First-principles data

| Formula | Symmetry | System | Method | Remark | ΔP_min, lowest principal value of the transition-state elastic dipole tensor less the orientational average of the ground-state one (P > 0 for expansion) [eV] | Intermediate principal value of the saddle-point elastic dipole tensor relative to the orientation-averaged ground state (positive = expansive) [eV] | ΔP_max, largest principal elastic dipole of the transition state after subtracting the orientation-averaged ground-state dipole (positive for dilatation of the crystal) [eV] |
|---|---|---|---|---|---|---|---|
| ferroelectric orthorhombic HfO2 | - | Si interstitial migration, path: the lowest for long-range travel along one line, charge +4 | r2SCAN | a rival form or path lies close; not checked against measurements | -19.1 | -5.0 | 12.3 |
| 4H-SiC | #186 | S interstitial migration, path: the lowest for long-range travel within one plane, charge 0 | r2SCAN | a rival form or path lies close; not checked against measurements | -1.7 | 0.2 | 4.8 |
| A-type La2O3 | - | F–vacancy pair moving on the O sublattice, path: the lowest for long-range travel within one plane, charge +3 | HSE06 | the pair may not be bound; a rival form or path lies close; not checked against measurements | 0.4 | 3.9 | 5.2 |
| theta-Al2O3 | - | F–vacancy pair moving on the O sublattice, path: the lowest for long-range travel along one line, charge +3 | r2SCAN | the pair may not be bound; a rival form or path lies close; not checked against measurements | -9.0 | 6.7 | 11.8 |
| bixbyite In2O3 | Ia-3 | Br migration by the interstitial mechanism, path: the lowest for long-range travel, charge +1 | r2SCAN | a rival form or path lies close; not checked against measurements | -4.8 | -0.9 | 8.1 |
| wurtzite AlN | - | S interstitial migration, path: the lowest for long-range travel, charge 0 | PBEsol | not checked against measurements | -4.1 | -2.0 | 9.5 |